DFT results

Calculations on LaZnGa2Al4 (space group P4/mmm) with MACE-MPA-0 (machine-learned potential) yield an elastic stiffness constant C44 of 46.74 GPa, a Hill-averaged Poisson ratio of 0.269, a longitudinal acoustic velocity (polycrystalline average) of 4.956 km s⁻¹, a speed of sound (shear waves, polycrystal) of 2.787 km s⁻¹ and an elastic-constant Debye temperature T_D of 344.5 K.

With SevenNet-l3i5 (machine-learned potential), we obtain for Ir₂PtCu (space group P4/mmm, tetragonal) an elastic stiffness constant C44 of 128.7 GPa, a Hill-averaged Poisson ratio of 0.357, a longitudinal acoustic velocity (polycrystalline average) of 4.438 km s⁻¹, a speed of sound (shear waves, polycrystal) of 2.093 km s⁻¹ and an elastic-constant Debye temperature T_D of 290.3 K.

Calculations on CsRbK₂Ca₄Bi₄ (space group I4mm, tetragonal) with SevenNet-l3i5 (machine-learned potential) yield an elastic stiffness constant C44 of 3.32 GPa, a Hill-averaged Poisson ratio of 0.366, a longitudinal acoustic velocity (polycrystalline average) of 2.280 km s⁻¹, a speed of sound (shear waves, polycrystal) of 1.048 km s⁻¹ and an elastic-constant Debye temperature T_D of 100.1 K.

Calculations on MnGe₄S₅ (space group I4, tetragonal) (on the lattice of MnGe4Se5) with PET-OMat-S (machine-learned potential) yield an elastic stiffness constant C44 of 3.53 GPa, a Hill-averaged Poisson ratio of 0.216, a longitudinal acoustic velocity (polycrystalline average) of 2.684 km s⁻¹, a speed of sound (shear waves, polycrystal) of 1.616 km s⁻¹ and an elastic-constant Debye temperature T_D of 187.4 K.

With HSE06, we obtain for Ba₂TlVO₆ (space group R3̄, rhombohedral) (remark: doubtful: the cell is unstable against strain in DFT) an elastic stiffness constant C44 of 68.52 GPa, a Hill-averaged Poisson ratio of 0.297, a longitudinal acoustic velocity (polycrystalline average) of 5.665 km s⁻¹, a speed of sound (shear waves, polycrystal) of 3.042 km s⁻¹ and an elastic-constant Debye temperature T_D of 421.9 K.

With MACE-MPA-0 (machine-learned potential), we obtain for HfPt₈ (space group I4/mmm, tetragonal) an elastic stiffness constant C44 of 92.24 GPa, a Hill-averaged Poisson ratio of 0.365, a longitudinal acoustic velocity (polycrystalline average) of 4.096 km s⁻¹, a speed of sound (shear waves, polycrystal) of 1.888 km s⁻¹ and an elastic-constant Debye temperature T_D of 251.2 K.

Calculations on ZnAlNSe (space group R3m, rhombohedral) with optPBE-vdW yield an elastic stiffness constant C44 of 35.38 GPa, a Hill-averaged Poisson ratio of 0.291, a longitudinal acoustic velocity (polycrystalline average) of 5.854 km s⁻¹, a speed of sound (shear waves, polycrystal) of 3.180 km s⁻¹ and an elastic-constant Debye temperature T_D of 417.8 K.

With MACE-MPA-0 (machine-learned potential), we obtain for ordered EuS₀.₅Te₀.₅ (space group P4/mmm, tetragonal) an elastic stiffness constant C44 of 19.24 GPa, a Hill-averaged Poisson ratio of 0.237, a longitudinal acoustic velocity (polycrystalline average) of 3.504 km s⁻¹, a speed of sound (shear waves, polycrystal) of 2.058 km s⁻¹ and an elastic-constant Debye temperature T_D of 217.4 K.

With PBEsol, we obtain for LiNbOsSn (space group F-43m) an elastic stiffness constant C44 of 105.9 GPa, a Hill-averaged Poisson ratio of 0.305, a longitudinal acoustic velocity (polycrystalline average) of 5.151 km s⁻¹, a speed of sound (shear waves, polycrystal) of 2.728 km s⁻¹ and an elastic-constant Debye temperature T_D of 363.5 K.

With r2SCAN, we obtain for Sr₆CSeCl₆ (space group P4/mmm, tetragonal) an elastic stiffness constant C44 of 14.47 GPa, a Hill-averaged Poisson ratio of 0.248, a longitudinal acoustic velocity (polycrystalline average) of 4.459 km s⁻¹, a speed of sound (shear waves, polycrystal) of 2.583 km s⁻¹ and an elastic-constant Debye temperature T_D of 274.6 K.

Calculations on Mn₂Pt₂PdNi (space group P4mm, tetragonal) with PET-OMat-S (machine-learned potential) yield an elastic stiffness constant C44 of 89.11 GPa, a Hill-averaged Poisson ratio of 0.323, a longitudinal acoustic velocity (polycrystalline average) of 4.171 km s⁻¹, a speed of sound (shear waves, polycrystal) of 2.131 km s⁻¹ and an elastic-constant Debye temperature T_D of 292.4 K.

Calculations on Ba₃CoV₂O₉ (space group P3̄m1, trigonal) with PET-OMat-S (machine-learned potential) yield an elastic stiffness constant C44 of 55.78 GPa, a Hill-averaged Poisson ratio of 0.273, a longitudinal acoustic velocity (polycrystalline average) of 5.994 km s⁻¹, a speed of sound (shear waves, polycrystal) of 3.351 km s⁻¹ and an elastic-constant Debye temperature T_D of 471.7 K.

Calculations on HfMgTi₂Sb₂ (space group I4mm, tetragonal) with r2SCAN yield an elastic stiffness constant C44 of 24.77 GPa, a Hill-averaged Poisson ratio of 0.323, a longitudinal acoustic velocity (polycrystalline average) of 4.445 km s⁻¹, a speed of sound (shear waves, polycrystal) of 2.275 km s⁻¹ and an elastic-constant Debye temperature T_D of 274.8 K.

Calculations on Cd4La3CePd8 (space group R-3m) with PET-OMat-S (machine-learned potential) yield an elastic stiffness constant C44 of 23.44 GPa, a Hill-averaged Poisson ratio of 0.332, a longitudinal acoustic velocity (polycrystalline average) of 3.393 km s⁻¹, a speed of sound (shear waves, polycrystal) of 1.703 km s⁻¹ and an elastic-constant Debye temperature T_D of 202.4 K.

Calculations on Cu3AsTe4 (space group I-42m) with PET-MAD-S 1.6 (machine-learned potential) yield an elastic stiffness constant C44 of 26.83 GPa, a Hill-averaged Poisson ratio of 0.337, a longitudinal acoustic velocity (polycrystalline average) of 3.619 km s⁻¹, a speed of sound (shear waves, polycrystal) of 1.795 km s⁻¹ and an elastic-constant Debye temperature T_D of 200.8 K.

Calculations on Hg₂Cd₆S₇Se (space group P3m1, trigonal) with SevenNet-0 (machine-learned potential) yield an elastic stiffness constant C44 of 10.75 GPa, a Hill-averaged Poisson ratio of 0.381, a longitudinal acoustic velocity (polycrystalline average) of 3.503 km s⁻¹, a speed of sound (shear waves, polycrystal) of 1.535 km s⁻¹ and an elastic-constant Debye temperature T_D of 172.1 K.